Computed values

Calculations on ZnCdO4 [P21/c] with HSE (remark: doubtful) yield an effective mass of electrons of 1.73 mₑ.

With r²SCAN, we obtain for the (10-10) surface of Ti3Nb3GeSi2 [P-62m] (5.9 Å film) a calculated bandgap of 0.00 eV.

Calculations on the (110) surface of SrCa5Mg4 [P4/mmm] (8.4 Å film) with r²SCAN yield a DOS near EF (about ±0.2 eV) of 0.960 states/eV per atom.

With HSE, we obtain for the neutral O vacancy (VO) in hexagonal potassium chromite [#194] (32-atom cell) (remark: not the ground state) a calculated widest gap in the density of states around EF of 2.210 eV, a calculated HOMO-LUMO energy gap ΔEHL of 2.210 eV, a net spin magnetization integrated over the cell of 24 Bohr magnetons and a maximum local spin moment of 2.655 Bohr magnetons.